Sn$_4$CrMo (space group P6$_2$22) / PBE / largest atomic spin magnetic moment: 1.770 Bohr magnetons
LuY$_3$La$_2$O$_9$ (space group Cm), (100)-plane biaxial strain: -3% / PBE / mean atomic volume: 14 Å3/atom
NiCo$_3$Ge$_4$ (space group R3) / BLYP / mean atomic volume: 14 Å3/atom
MoTaCN (space group P3m1) / PBEsol / DOS near E$_F$ (about ±0.2 eV): 0.263 states/eV per atom / average band velocity magnitude at E$_F$: 3.706 10⁵ m/s
Zr$_2$Ba$_2$Ge$_3$O$_{12}$ (space group R-3) / rigid-ion Morse (force field) / elastic stiffness c44: 65.02 GPa / Poisson's ratio from the Hill-averaged bulk and shear moduli: 0.339 / polycrystalline longitudinal sound velocity: 6.115 km/s / polycrystalline transverse sound velocity: 3.020 km/s / Debye temperature (elastic): 434.4 K
Zn$_5$HgO$_6$ (space group P3m1) / SevenNet-0 (machine-learned potential) / mean atomic volume: 13 Å3/atom
GaAlN2 (space group P3m1) / HSE06@PBE / theoretical energy gap: 3.9 eV
VZn$_2$Ge$_2$ (space group Imm2) / PET-OMat-S (machine-learned potential) / mean atomic volume: 17 Å3/atom
yttrium oxide (Y$_2$O$_3$) (space group R-3c), (0001)-plane biaxial strain: +1.5% / PBEsol / strain energy E$_s$: 6.172 meV/atom / half-trace of the in-plane stress tensor (compression negative): 4.573 GPa
LuScO$_3$ (space group P3m1) / PBE / mean atomic volume: 12 Å3/atom
In$_2$AgLiTe$_4$ (space group I-4) / PBEsol / orientationally averaged effective hole mass (harmonic average): 0.229 m_e / Voigt–Reuss–Hill shear modulus: 12.16 GPa / polycrystalline Young's modulus (Hill): 32.54 GPa / elastic stiffness c11: 42.95 GPa / elastic stiffness c12: 27.82 GPa
CdI2-type platinum diselenide / LDA / DOS near E$_F$ (about ±0.2 eV): 0.257 states/eV per atom
AuHO$_2$, two-dimensional (2D) nanosheet / LDA (remark: doubtful) / ionization potential (IP): 6.2 eV
ordered NaAlSi$_{0.5}$Ge$_{0.5}$ (space group P4mm) / PET-OMat-S (machine-learned potential) / mean atomic volume: 21 Å3/atom
Ga4SiO8 (space group C2/m), at 1.5 GPa / PBEsol / CBM effective mass: 0.30 m_e
ordered SrZr$_{0.5}$Hf$_{0.5}$O$_3$ (space group Amm2), at 4 GPa / PBE (remark: doubtful) / orientationally averaged effective hole mass (harmonic average): 1.290 m_e
PbFe$_2$BaO$_6$ (space group P4/mmm), (001)-plane biaxial strain: -2.4% / r²SCAN / net magnetization: 0.8 Bohr magnetons per atom
ordered Mo$_{0.75}$W$_{0.25}$Si$_2$ (space group Immm), (010)-plane biaxial strain: +0.5% / CHGNet 0.3.0 (machine-learned potential) / strain energy E$_s$: 0.313 meV/atom / half-trace of the in-plane stress tensor (compression negative): 0.697 GPa
MoNaSO (space group R3m), (0001) in-plane biaxial strain of +2%, no out-of-plane cell relaxation / r²SCAN / DOS near E$_F$ (about ±0.2 eV): 0.425 states/eV per atom / average band velocity magnitude at E$_F$: 4.506 10⁵ m/s / strain energy E$_s$: 8.468 meV/atom / half-trace of the in-plane stress tensor (compression negative): 4.713 GPa
Ruddlesden-Popper Mo$_2$Sr$_3$O$_7$, (001)-plane biaxial strain: +2% / PET-OMAD-S (machine-learned potential) / strain energy E$_s$: 9.154 meV/atom / half-trace of the in-plane stress tensor (compression negative): 5.466 GPa
IGZO (InGaZnO$_4$) (space group R3m), (0001)-plane biaxial strain: +1.5% / r²SCAN / mean atomic volume: 12 Å3/atom
ordered Ba$_{0.5}$Sr$_{0.5}$HfO$_3$ (space group P4/mmm), uniaxially strained by -1% along [110] / PBEsol / mean atomic volume: 14 Å3/atom
CdNi$_2$Ru (space group Fm-3m) / SevenNet-l3i5 (machine-learned potential) / mean atomic volume: 14 Å3/atom
ordered PtSn$_{0.5}$Si$_{0.5}$ (space group Pmn2$_1$), (001)-plane biaxial strain: -2% / r²SCAN / theoretical energy gap: 0.0 eV
Nb$_3$CN$_2$ (space group C2/m), uniaxially strained by +2.4% along [001] / r²SCAN / DOS near E$_F$ (about ±0.4 eV): 0.368 states/eV per atom / strain energy E$_s$: 7.277 meV/atom / uniaxial stress (tension positive): 8.611 GPa
TiO2 (space group P42/mnm), on the lattice of SnO2 / LAK / theoretical energy gap: 1.9 eV; vs observed: unstrained TiO2 (rutile, P42/mnm): band gap 3.0 eV (bulk)
BiAgPBr (space group Pm), at 1.5 GPa / PBE / mean atomic volume: 24 Å3/atom
Ca3WO6 (space group P21/c), +0.8% biaxial strain in the (001) plane / PBE / strain energy E$_s$: 1.105 meV/atom / half-trace of the in-plane stress tensor (compression negative): 1.918 GPa
PbSi$_2$Ge$_3$ (space group Cm) / r²SCAN / DOS near E$_F$ (about ±0.4 eV): 0.051 states/eV per atom
NiPdCs$_4$Sb$_4$ (space group C2/m) / PBEsol / CBM effective mass: 0.33 m_e
MnLiOS (space group R3m), at 8 GPa / PBE / mean atomic volume: 11 Å3/atom
YIn2N3 (space group Immm) / PBEsol / bulk modulus: 172 GPa